Simulation summary

Calculations on ordered HgS0.5Te0.5 in P3m1 (under biaxial strain of +1% in the (0001) plane) with DFT (PBEsol) yield an energy relative to the unstrained structure of 1.384 meV per atom and a mean in-plane stress (negative in compression) of 0.750 GPa.
With rev-vdW-DF2, we obtain for SnSeTe in R3m a frequency of the lowest Γ-point optical mode (negative values denote imaginary frequencies) of 56.14 cm⁻¹.
With DFT (PBEsol), we obtain for Mg2SO in P4/mmm (under biaxial strain of +0.5% in the (001) plane) a frequency of the lowest Γ-point optical mode (negative values denote imaginary frequencies) of -192.1 cm⁻¹ and an orientationally averaged electronic relative permittivity ε_r,∞ of 4.577.
With DFT (PBEsol), we obtain for SrEu2P2O8 in R-3m a largest atomic spin magnetic moment of 6.677 Bohr magnetons.